First-principles data

Crystal  Space group  Case  Functional  Remark  Result
a free-standing (011) film of 5 cation layers cut from non-polar orthorhombic (Pbcn) HfO2  -  indexed on a 4.9 × 5.7 × 5.2 Å cell, bare  HSE06 on r2SCAN+rVV10 geometries  this method missed its lab check; it may have no barrier to the lower form; only metastable; the k-mesh can miss a band edge  IP (bulk VBM, average of both sides) 7.57 eV
amorphous Al2O3 with 7.2 OH per 100 Å² of surface  -  reaction Si(nPr)Cl3 → Si(nPr)Cl2* + Cl* (Si(nPr)Cl3 = trichloro(propyl)silane), A = 1.11 nm² per cell  ωB97M-V//r2SCAN+rVV10  r2SCAN+rVV10 missed its lab check on barriers; one patch of a glass that a learned potential made; the slab has a lower form  ΔE_TS (vs. separated reactants) -0.05 eV
isolated He⁰–Be⁰ atom pair  -  unrestricted formalism, lowest electronic state obtained  scalar-relativistic r2SCAN  -  N↑ − N↓ at 0.6 Å separation 2; N↑ − N↓ at 0.7 Å separation 2; N↑ − N↓ at 0.8 Å separation 2; N↑ − N↓ at 0.9 Å separation 2; N↑ − N↓ at 1 Å separation 0.00; N↑ − N↓ at 1.1 Å separation 0.00
monoclinic ZrO2  P21/c  Pb on Zr's site, in its lowest form at each charge  DD-r2SCAN  not checked against measurements  charge-state transition level (0/1+) referenced to the VBM 0.66 eV; pressure coefficient of ε(+1/0) − E_V -7 meV/GPa; pressure dependence of the (+1/0) level depth below E_C, d(E_C − E_T)/dP 9 meV/GPa
the reaction Ir(CO)* → Ir* + CO* on Ir(211)  -  -  optB88-vdW//rev-vdW-DF2  this method puts whole depositions too far uphill  reaction energy at infinite separation of the adsorbed species -0.03 eV
MoO2Cl2 on Mo(110) with 8.0 preadsorbed Cl atoms per nm²  -  in-plane cell area 1.12 nm²  RPBE//rev-vdW-DF2  the same calculation in rev-vdW-DF2 missed its lab check on clean surfaces; the layer rearranges into a higher form than its reference, and a lower one may exist  surface binding energy of the adsorbate, E_b (negative if bound) 1.26 eV
Ir_5/AlN(10-10) (clean surface)  -  putative global minimum, unreacted with the surface  rev-vdW-DF2  the same calculation in r2SCAN+rVV10 missed its lab check; a larger cell may hold a lower, longer shape  cluster binding energy per atom vs. separated adatoms on the surface (positive = bound) 1.67 eV; adatom detachment energy (one atom, final state an isolated adatom) 2.16 eV; excess energy per atom relative to the bulk metal 2.00 eV; per-atom atomization energy of the supported cluster, to free atoms and the bare surface 5.71 eV; E_frag (3 + 2 atoms, fragments adsorbed) 1.80 eV
Rh(CH2CHCHCH2)Cp adsorbed on Rh(211) precovered with 11.2 H per nm²  -  1.78 nm² cell  RPBE//rev-vdW-DF2  the same calculation in rev-vdW-DF2 missed its lab check on clean surfaces  formation energy (against Rh(CH2CHCHCH2)Cp(g)) -0.04 eV
gas-phase dissociation PO(OMe) → P(OMe) + O  -  -  PBE0-D3(BJ)//ωB97X-D3(BJ)  not checked against measurements  dissociation energy at 0 K 6.87 eV
CBr3 + F⁺ + 2e⁻ channel in the electron ionization of gas-phase CFBr3  -  -  CCSD(T)//ωB97X-D3(BJ)  -  thermodynamic threshold (T = 0 K) 21.73 eV
Os2Al3  I4/mmm  Cl on Al's site, the 4e Al site  LAK + defect scattering theory  not checked against measurements; spin-orbit coupling would change it  direction-averaged residual resistivity per atomic percent in the dilute limit 38.5 μΩ cm per at.%
gaseous NiMe  -  name: methylnickel  binary-encounter-Bethe (BEB) theory on Hartree-Fock orbitals with an ωB97M-V threshold  not checked against measurements; Hartree-Fock's electronic state may differ from DFT's  total EI cross section (10 eV) 0.310 Å²; total EI cross section (12 eV) 0.756 Å²; total EI cross section (15 eV) 1.50 Å²; total EI cross section (20 eV) 2.83 Å²; total EI cross section (30 eV) 4.62 Å²; total EI cross section (50 eV) 6.00 Å²